the reaction SiH3CH3* → CH3* + SiH3* on Si-terminated TaSi2(10-12) precovered with 15.7 F per nm², 1.53 nm² cell / harmonic transition-state theory on rev-vdW-DF2 (remark: this method missed its lab check on clean surfaces' barriers; the layer has a lower arrangement that the search missed; the barrier may be too high, as the path starts above the reactants' lowest state; the surface itself rearranges; counts from the reactant's rearranged layer; the top may be too high, as its layer is in a higher form than the reactant's; the search may have missed a lower arrangement of the layer; may include a further rebuilding of the surface) / log10(sr) at 300 °C, with sr the reactive sticking coefficient without blocking by the layer -16.7
the aqueous cleavage of the Si-Ge bond of Si(OH)3-Ge(SiH3)3 (a cluster model of SiGe) by HF2⁻, 3 further explicit waters, etchant at 1 mol/L, associative path / r²SCAN-D4/SMD//B3LYP-D4 (remark: this method missed its lab check; in ωB97M-V/SMD it lies below a neighboring minimum, so is no barrier from that side) / relative free energy of TS2 at 25 °C (Si-Ge cleavage, separated reactants taken as zero) 16.0 kJ mol⁻¹
sinoite (Si₂N₂O), bismuth substituting for silicon, ground-state structure at each charge state q / DD-r²SCAN (remark: a doubtful state; not checked against measurements) / transition level ε(0/−) measured from the VBM 3.41 eV / pressure coefficient of the energy separation from the VBM up to the (0/-1) level 30 meV/GPa / d[EC − ε(0/-1)]/dP 33 meV/GPa
amorphous In-Ga-Zn-O (In:Ga:Zn = 10:1:1), O atom (bonded to 3 In and 1 Zn; 3.86 Å from the defect) at interstitial H (charge +1; as a hydroxyl; nearest metals Zn at 2.5 Å, In at 2.7 Å, In at 2.8 Å, In at 2.8 Å and In at 3.4 Å) / r²SCAN (remark: not checked against measurements; a learned potential made the glass; without the cell's charged background, about 0.2 eV higher per unit of positive charge; with the core hole its sign may differ) / O 1s binding energy shift without final-state effects, relative to the O average in the defect-free film -0.44 eV / initial-state O 1s core-level shift (CLS) from the same atom's binding energy in the pristine structure 0.03 eV
gaseous CoO(OH), name: hydroxooxocobalt / binary-encounter-Bethe (BEB) theory on G0W0 levels//ωB97X-D3(BJ) (remark: not checked against measurements) / total electron impact ionisation cross-section at 100 eV 7.24 Å² / total electron impact ionisation cross-section at 200 eV 6.55 Å² / total electron impact ionisation cross-section at 500 eV 4.38 Å² / total electron impact ionisation cross-section at 1000 eV 2.81 Å²
a single H adatom on bare wurtzite ZnO(10-10) / transition-state theory on PBEsol with r²SCAN+rVV10's prefactor (remark: the same calculation in r2SCAN+rVV10 missed its lab check on barriers) / hop frequency per pathway in the second easiest direction at 25 °C 4.5e-18 s⁻¹ / hop frequency per pathway in the second easiest direction at 100 °C 6.7e-12 s⁻¹ / hop frequency per pathway in the second easiest direction at 250 °C 7.9e-05 s⁻¹ / hop frequency per pathway in the second easiest direction at 400 °C 0.69 s⁻¹
3-atom titanium cluster supported on β-Si₃N₄(101̄0) bearing 4.5 NH₂ and 4.5 NH per square nanometre, putative global minimum, unreacted with the surface / rev-vdW-DF2 (remark: the same calculation in r2SCAN+rVV10 missed its lab check; may include a change of the surface itself; rests on an intact structure that is metastable against reacting with the surface; the flat form isn't level) / binding energy per atom relative to isolated adatoms (positive = bound) 1.50 eV / ΔE for detaching one adatom to infinite separation on the surface 2.78 eV / energy per metal atom referenced to the bulk phase of the metal 2.23 eV / average binding energy per atom of the supported cluster, free-atom reference (positive = bound) 3.16 eV
perovskite BaZrO3 with 1 La for Ba and 1 Na for Ba in 8 formula units, lowest arrangement found, stress-free, space group P-4m2, pseudocubic axes a ≤ b ≤ c / PBEsol on r²SCAN+rVV10 geometries (remark: this method missed its lab check) / ion-clamped dielectric constant in the a direction 4.93 / high-frequency relative permittivity ε∞ in the b direction 4.93 / optical-frequency dielectric constant for E ∥ c 4.91
a-Ga₂O₃, O atom (bonded to 3 Ga; 2.68 Å from the defect) (the higher in coupling of 2 such) at an O vacancy with one H 2.5 Å away (charge -1; as H on metal; the missing O was bonded to 3 Ga; the metals nearest to the vacant site are Ga at 1.1 Å, Ga at 1.6 Å, Ga at 2.5 Å, Ga at 3.1 Å and Ga at 3.4 Å) / LAK on r²SCAN geometries (remark: such values missed their lab check; a learned potential made the glass; metals trap two of the electrons) / oxygen-17 quadrupolar coupling C_Q 5.15 MHz
monoclinic ZrO₂ (P2₁/c), cadmium substituting for zirconium, net spin moment: 1 μB for charge +1, 0 μB for charge 0 / DD-r²SCAN (remark: the same atoms are lower as another defect; such values missed their lab check) / vertical luminescence energy for conduction-band electron capture, initial defect charge +1 3.57 eV
reaction Ir(MeCp)(cod)* → Ir(cyclo[C(CH2)CHCHCHCH])(cod)* + H* on Ir(211) precovered with 1.1 (MeCp) per nm², 1.82 nm² cell, cod: 1,5-cyclooctadiene / harmonic transition-state theory on rev-vdW-DF2 (remark: this method missed its lab check on clean surfaces' barriers; an adsorbate's ring lies on the surface, and has nearly left its metal; may be too fast, as any rise to the separated fragments isn't counted) / log10 k_fwd (s⁻¹) at 200 °C 10.9 / log10 k_fwd (s⁻¹) at 300 °C 11.2 / log10 k_fwd (s⁻¹) at 400 °C 11.4
water-induced Si–O bond rupture in a low-κ organosilicate modeled as a Si(CH₃)₂F-OSiH₃ cluster in aqueous solution, 3 additional explicit water molecules, pure water, associative mechanism / ωB97M-V/SMD//B3LYP-D4 (remark: this method missed its lab check; in ωB97M-V/SMD it lies below a neighboring minimum, so is no barrier from that side) / relative free energy of the second transition structure (H transfer) at 25 °C, with the sum of the isolated reactants set to zero 91.0 kJ mol⁻¹ / Gibbs energy ΔG at 25 °C of transition state 3 (silicon–oxygen bond cleavage accompanied by hydrogen transfer) referenced to infinitely separated reactants 89.4 kJ mol⁻¹
a single Bi adatom on W(211) / RPBE (remark: the same calculation in r2SCAN+rVV10 missed its lab check on barriers) / Ed (hopping, easiest direction) 0.286 eV / activation energy for surface diffusion by hopping, second-lowest-barrier direction 1.112 eV
thermal ALD cycle Ru(Me-amd)2(CO)₂ / purge / H₂O / purge for Ru on Ru(101̄1), doses: 10 Pa for 2 s then 100 Pa for 10 s, with 5 s purges, Me-amd: N,N'-dimethylacetamidinate / a mean-field microkinetic model on rev-vdW-DF2 (worse than guessing on published processes) (remark: this model missed its lab check; the precursor already loosens a ligand as it lands; the model has no sink for the precursor's carbon, so any that stays limits growth; self-limited growth, with solid C favoured) / net Ru GPC at 200 °C 1.8 atoms/nm²
clean Si(111)-2×2 with adatoms, reaction GeCl4(g) → GeCl3* + Cl* (dissociative adsorption; GeCl3 goes to the Si rest atom and Cl to the Si adatom) at an adatom and the nearest rest atom (bare Si and bare Si), 1.54 nm² cell / r²SCAN+rVV10 / new Ge-Si bond length in the product 2.39 Å / new Cl-Si bond length in the product 2.06 Å
TiC (Fm3̄m), vacancy-assisted cadmium migration, Ti-site species + V_Ti pair, chemical-potential range cut off by elemental precipitation or spontaneous vacancies, stability against other compounds not imposed / optB86b-vdW on r²SCAN geometries (remark: the same calculation in r2SCAN missed its lab check; a lower path may be missing; diffusion in real samples may be far faster) / activation energy for diffusion including vacancy formation in the titanium-rich limit 7.18 eV / activation energy for diffusion including vacancy formation in the carbon-rich limit 6.31 eV
a free-standing (100) film of 7 cation layers cut from tetragonal (P42/nmc) Hf0.5Zr0.5O2, indexed on a 3.6 × 3.6 × 5.2 Å cell, Hf and Zr in alternate planes, bare / one-shot HSE06 on r²SCAN+rVV10 orbitals and geometries (remark: not checked against measurements; it may have no barrier to the lower form; only metastable; the k-mesh can miss a band edge) / electron affinity averaged over both surfaces 2.13 eV
Ti (P63/mmc), Au on Ti's site at the I2 stacking fault on (0001) / r²SCAN (remark: this method missed its lab check; this method probably overstates the magnetism) / Δγ per 1% of sites (dilute random solution estimate) -27.1 mJ/m²
CHNH* → HCN* + H* on the Al-terminated NiAl(100) surface / rev-vdW-DF2 (remark: this method missed its lab check) / reaction barrier measured from the adsorbed reactant 2.07 eV
MgO (Fm-3m), Pt on Mg's site, net spin 1 μB at charge +1 and 2 μB at charge 0 / r²SCAN / offset ΔQ of the potential energy curve minima for charge states +1 and 0 1.59 amu^½ Å / largest atom displacement on changing charge state, +1/0 0.16 Å
gaseous Y(iPr-fmd)3, name: tris(N,N'-diisopropylformamidinato)yttrium / ωB97M-V//ωB97X-D3(BJ) (remark: not checked against measurements) / IP_vert 7.21 eV / adiabatic ionization energy 6.81 eV
bare molybdenum (110) substrate, band of the rock of CH3 bonded to two Mo and Pt (2 modes per cell) at the reacting site after the step Pt(MeCp)Me3 → Pt(MeCp)Me2* + Me*, simulation cell of 1.1 nm² / r²SCAN+rVV10 (remark: such values missed their lab check in r2SCAN+rVV10; other bonds also changed, which the equation doesn't show; the product may have lower forms) / intensity-weighted harmonic frequency ΣI_iω_i/ΣI_i 743 cm^-1 / harmonic frequency with H replaced by D 557 cm^-1
the gas-phase ligand exchange HfF4 + BBr3 → HfBrF3 + BBr2F / r²SCAN-D4//ωB97X-D3(BJ) (remark: not checked against measurements) / enthalpy of reaction at 298 K -46.8 kJ mol⁻¹
gaseous YCl2(NEt2), name: dichloro(diethylamido)yttrium / G0W0@ωB97X-D3(BJ)//ωB97X-D3(BJ) (remark: not checked against measurements) / negative of the energy of occupied level 19 relative to vacuum, counted from the highest, degenerate levels grouped 23.6 eV / negative of the energy of occupied level 20 relative to vacuum, counted from the highest, degenerate levels grouped 25.3 eV / negative of the energy of occupied level 21 relative to vacuum, counted from the highest, degenerate levels grouped 27.4 eV / negative of the energy of occupied level 22 relative to vacuum, counted from the highest, degenerate levels grouped 32.9 eV
hydroxylated m-HfO₂(1̄11) surface (OH coverage: 2.3 nm⁻² terminal, 2.3 nm⁻² bridging), band of the symmetric C-H stretch of CH3 bonded to C (2 modes per cell) at the reacting site after the step O-H* + GaEt3 → O-GaEt2* + C2H6, simulation cell of 1.3 nm² / rev-vdW-DF2 (remark: not checked against measurements; the product may have lower forms) / infrared intensity per cell for polarization perpendicular to the surface 24 km/mol
HBr/α-cristobalite SiO₂(101) with 4.9 Si–H nm⁻², coverage 0.61 × 10¹⁴ cm⁻², molecular state / rev-vdW-DF2//r²SCAN+rVV10 (remark: not checked against measurements) / adsorption energy E_ads (negative = exothermic) -0.22 eV
CH₃CHC* dissociation to CH₂CHC* and H* on C54-phase TiSi₂(131) with mixed Si/Ti termination (indexed with a < b < c) / rev-vdW-DF2 (remark: this method missed its lab check) / reaction barrier measured from the adsorbed reactant 0.35 eV
the reaction HCOOH* → HCO* + OH* on Rh(211) precovered with 1.7 acac per nm², 1.78 nm² cell, acac: acetylacetonate / harmonic transition-state theory on RPBE//rev-vdW-DF2 / log10 k_fwd (s⁻¹) at 200 °C 5.3 / log10 k_fwd (s⁻¹) at 300 °C 6.4 / log10 k_fwd (s⁻¹) at 400 °C 7.2 / log10 of the reverse rate constant in s⁻¹ at 300 °C, per site at unit coverages 2.2
hydroxylated anatase TiO2(001), with 4.7 terminal OH per nm², Ti atom (in C12H30N3Ti; bonded to 3 N, and to O of the surface) of the adsorbed product of the step O-H* + Ti(NEt2)4 → O-Ti(NEt2)3* + HNEt2, coverage 0.78 per nm² / HSE06 ΔSCF on r²SCAN+rVV10 geometries (remark: its lab check passed, but had no case like this; the real surface's full reconstruction is left out; its calibration, in a metal, may not carry over; the product may have lower forms; less sure for a transition metal in a compound) / Ti 2p3/2 BE (vs. E_vac of the adsorbate-free surface, one-point calibration to experiment) 460.75 eV
As on Si's site near the interface of SiO2 on Si0.75Ge0.25(001) strained to Si, site in the amorphous SiO₂ film, 1.2 Å off interface 1, CN = 4 (O) / TASK (remark: one site in one model; includes a wider rearrangement of the stack; the defect moves or rebonds away from this site; the same calculation in HSE06 missed its lab check) / defect effective U parameter centered on charge state 0 -0.12 eV
ordered Sc₀.₁₂₅Al₀.₈₇₅N (Cm), lithium substituting for aluminum, ordered alloy, Wyckoff position 2a, coordinated by 4 N at an average distance of 1.91 Å / r²SCAN with HSE06 band edges + a polaron self-interaction correction (remark: a lower state may be missing; the host's gap may be too narrow) / transition level ε(−/2−) measured from the VBM 1.99 eV / transition level ε(−/2−) measured down from the CBM 3.35 eV
surface reaction SiH₂I₂_ad → SiH₂I_ad + I_ad on Si-terminated NiSi₂(111) in the presence of 15.6 coadsorbed Ni per nm², A = 1.15 nm² / harmonic transition-state theory on r²SCAN+rVV10//rev-vdW-DF2 (remark: the same calculation in rev-vdW-DF2 missed its lab check on clean surfaces' barriers) / log10 of the reverse rate constant in s⁻¹ at 300 °C, per site at unit coverages 5.7 / log10 of the reactive sticking coefficient at 300 °C 0.0